DFT results

1. HfTi3Si4 (Pmmm), +2% uniaxial strain along [010], other dimensions held: PBEsol average nearest-neighbor distance ⟨d_NN⟩ 2.629 Å, minimum first-shell distance around Si 2.599 Å, d_max from Si to its first coordination shell 2.926 Å